Computed values

Task: estimate the CHGNet 0.3.0+D3(BJ) (machine-learned potential) result for Cd₇HgS₈ [Cm] (+2% (010) biaxial strain).
Answer: volume 25.6 Å³/atom

Q: What does DFT-r2SCAN give for CdHgSSe [P3m1]?
A: The calculated band gap is 0.22 eV.

Q: What does EAM (force field) give for Fe₃Ni₂ [P4/mmm] (+1% (001) biaxial strain) (remark: doubtful: it relaxed to a cell whose proportions differ from the given one's by over 8%)?
A: The energy relative to the unstrained cell is 0.540 meV/atom and the mean in-plane stress, positive in tension is 0.806 GPa.

Task: estimate the PET-OMAD-S (machine-learned potential) result for SnHgSeTe [R3m].
Answer: lowest optical phonon at the zone centre (negative if imaginary) 61.31 cm⁻¹

Q: What does DFT-PBE give for GeSi3O8 [C2] (-2.25% biaxial strain in the (001) plane, other dimensions held)?
A: The calculated band gap is 4.71 eV.

Task: estimate the DFT-r2SCAN result for TiIrSi2 [P21/m] (-1% biaxial strain in the (001) plane).
Answer: lattice constant a 4.638 Å, lattice constant b 3.942 Å, lattice constant c 6.239 Å, density 8.753 g/cm³, mean distance to the nearest neighbour 2.427 Å and shortest distance from Ir to its first shell of neighbours 2.417 Å

Q: What does MACE-MPA-0 (machine-learned potential) give for BaSrVSnO₆ [P3m1]?
A: The volume is 15.6 Å³/atom.

Q: What does PET-OMAD-S (machine-learned potential) give for MoPdGe [P4/nmm]?
A: The formation energy is -0.17 eV/atom.

Task: estimate the PET-MAD-S 1.6 (machine-learned potential) result for B2NP [R3m] (+0.8% biaxial strain in the (11-20) plane).
Answer: lowest optical phonon at the zone centre (negative if imaginary) 309.6 cm⁻¹

Task: estimate the DFT-r2SCAN result for HfWO₅ [Pmn2₁] (-1% uniaxial deformation along [001]).
Answer: longest distance from W to its first shell of neighbours 2.174 Å and mean transverse strain 0.319 %

Task: estimate the PET-OMAD-S (machine-learned potential) result for Ba2ZrTiO6 [P4/mmm] (-2% uniaxial strain along [110]).
Answer: volume 13.4 Å³/atom

Q: What does DFT-PBE give for w-aluminum nitride (shear strain of +3.6% between the [0001] and [11̄00] directions)?
A: The lowest optical phonon at the zone centre (negative if imaginary) is 236.6 cm⁻¹ and the mean electronic relative permittivity is 4.551.
Experiment gives unstrained AlN (P63mc) an electronic permittivity of 4.6.

Q: What does DFT-PBE give for SnSi3O8 [C2/m] (-2% biaxial strain in the (010) plane)?
A: The hole mass (harmonic mean over directions) is 1.321 m_e, the energy relative to the unstrained cell is 10.30 meV/atom and the mean in-plane stress, positive in tension is -9.085 GPa.

Task: estimate the optB88-vdW result for ZnGeN2 [P-6m2] (on the lattice of ZnSiN2).
Answer: density of states within about 0.2 eV of the Fermi level 0.279 states/eV per atom and mean Fermi velocity 4.086 10⁵ m/s

Task: estimate the DFT-PBE result for Mg₂Sn₂STe₃ [Pmmm].
Answer: formation energy -0.55 eV/atom

Task: estimate the PET-OMat-S (machine-learned potential) result for Ti₂VCN₂ [P3̄m1].
Answer: volume 9.5 Å³/atom